* orthorhombic LaInO3 in Pnma: r2SCAN ρ 7.12 g/cm3, energy above the convex hull of competing phases -31 meV atom⁻¹, cohesive energy of the solid 5.77 eV/atom
* bilayer with WTeS on top of WSeTe: HSE06 with r2SCAN's spin-orbit shift computed energy gap of WSeTe 1.49 eV, computed energy gap of WTeS 1.65 eV
* rhombohedral ordered Sn0.8Ge0.2Te0.8Se0.2 in R3m: HSE06 electron complexity factor (HSE06) 3.1, HSE06 electron effective mass along the lightest direction 0.13 mₑ, HSE06 electron effective mass along the heaviest direction 0.20 mₑ, smallest HSE06 direct gap between the first and second conduction bands near the band edge 0.29 eV, assured n-type complexity factor calculated with the HSE06 hybrid functional 3.1, assured HSE06 electron DOS effective mass 0.37 mₑ
* Pd5B2 (100)/RbNdS2 (10-14): r2SCAN+rVV10 (remark: this method failed a lab check: work of separation) ideal work of separation 1.15 J m⁻²
* film of Cu (001) on N-terminated Ta2N (0001): r2SCAN+rVV10 ideal work of separation 2.10 J m⁻², effective work of adhesion min(W_sep, 2γ_metal) 2.10 J m⁻², Young contact angle θY 87.8 °, interface spacing 1.57 angstrom
* TiSi3 in contact with a-Al2O3: r2SCAN with HSE06 band edges (remark: a learned potential made the glass; doubtful) barrier height ΦBp 4.21 eV
* ZnxCd1−xSe (x = 0.375)–Hg0.25Zn0.3125Cd0.4375Se heterointerface, coherently strained to (001)-oriented InP: HSE06 with spin–orbit coupling conduction-band offset (Hg0.25Zn0.3125Cd0.4375Se minus Zn0.375Cd0.625Se) -0.360 eV, valence-band offset (Zn0.375Cd0.625Se minus Hg0.25Zn0.3125Cd0.4375Se) -0.177 eV, computed energy gap of Zn0.375Cd0.625Se 1.62 eV, computed energy gap of Hg0.25Zn0.3125Cd0.4375Se 1.08 eV
* P4/mmm TiAl(101) on C2/c GdNbO4(22-1): r2SCAN+rVV10 with HSE06 band edges (remark: this method failed a lab check: a barrier's change between two metals on one substrate; 4f levels left out) barrier height ΦBn 1.12 eV, barrier height ΦBp 4.07 eV
* R-3m SrZrN2(10-14) on Pnma GeS(001): r2SCAN+rVV10 ideal work of separation 1.12 J m⁻², shortest nearest-neighbor distance across the interface 1.85 angstrom
* bilayer with PtSeS on top of In2Se3-tet: HSE06 with r2SCAN's spin-orbit shift computed energy gap of In2Se3-tet 1.50 eV, computed energy gap of PtSeS 2.11 eV
* film of SnS (100) on InS (010): r2SCAN+rVV10 with HSE06 band edges valence-band offset (SnS minus InS) 0.415 eV, conduction-band offset (SnS minus InS) -0.244 eV
* CaB2O4 (101)/SiSe2 (010): r2SCAN+rVV10 ideal work of separation 0.306 J m⁻², shortest nearest-neighbor distance across the interface 1.68 angstrom, dipole-induced potential shift at the interface -0.121 eV
* IrSi/CdS (10-10) stack: r2SCAN with HSE06 band edges (remark: this method failed a lab check: a barrier's change between two contacts on one III–V crystal; this method failed a lab check: a barrier's change between two nitrides or other such compounds on Si or Ge) barrier height ΦBn 0.463 eV, barrier height ΦBp 1.70 eV
* Sr3P2O8 (0001)/trigonal SiO2 (10-10): r2SCAN+rVV10 shortest nearest-neighbor distance across the interface 1.71 angstrom
* film of MgWO4 (010) on HgCdTe2 (100) [zincblende (110)], fit 2: r2SCAN+rVV10 with HSE06 band edges valence-band offset (MgWO4 minus HgCdTe2) -2.53 eV, conduction-band offset (MgWO4 minus HgCdTe2) 1.85 eV
* bilayer with MoxW1−xTe2 (x = 0.25) on top of PtTe2: r2SCAN+rVV10 binding energy per unit area 15.7 meV Å⁻², interlayer separation 3.83 angstrom, interface dipole (ID) -0.112 eV
* Ta2AlC (0001)/hexagonal NbN (10-10), fit 3: r2SCAN+rVV10 ideal work of separation 4.47 J m⁻², shortest nearest-neighbor distance across the interface 2.05 angstrom, contact potential difference Φ(Ta2AlC) − Φ(NbN) -0.357 eV
* Pnma GeS(100) on Pbcn CaB2O4(101): r2SCAN+rVV10 with HSE06 band edges valence-band offset (GeS minus CaB2O4) 3.57 eV, conduction-band offset (GeS minus CaB2O4) -1.96 eV
* AuSn (0001)/Xe (111): r2SCAN+rVV10 (remark: this method failed a lab check: work of separation) ideal work of separation 0.255 J m⁻²
* film of Ba3V2O8 (0001) on RbDyO2 (0001): r2SCAN+rVV10 with HSE06 band edges (remark: 4f levels left out) valence-band offset (Ba3V2O8 minus RbDyO2) -2.41 eV, conduction-band offset (Ba3V2O8 minus RbDyO2) -2.10 eV
* tetragonal HfSiO4 in I41/amd: r2SCAN misfit strain for the best symmetry-preserving match to Si(001) 17.0 %, smallest commensurate supercell area on Si(001) with at most 2% strain 148 Å², misfit strain ε on Si(001) (optimal simple match with symmetry preserved) 17.0 %, strain ε at the optimal simple lattice match with Si(001) 15.9 %
* Sb (0001)/CaMoO4 (001): r2SCAN+rVV10 shortest nearest-neighbor distance across the interface 3.12 angstrom, dipole-induced potential shift at the interface -0.185 eV
* YP (100)/Ir2Si (001): r2SCAN+rVV10 ideal work of separation 2.56 J m⁻², shortest nearest-neighbor distance across the interface 2.30 angstrom, contact potential difference Φ(YP) − Φ(Ir2Si) -1.10 eV
* HfTe3 (10-1)/SrCN2 (01-12): r2SCAN+rVV10 shortest nearest-neighbor distance across the interface 2.50 angstrom, dipole-induced potential shift at the interface 1.16 eV